Task: estimate the r2SCAN result for the (11-20) surface of In5N3As2 (R-3m) (5.2 Å film).
Answer: surface energy 0.7 J/m²

Q: What does MS-PBEl give for Ga at the Zn position (Ga_{Zn}) in a sheet of ZnIn2Se4 (1-in-4 replacement) (remark: doubtful: it includes the strain energy of another functional's geometry)?
A: The substitution energy is -0.3 eV.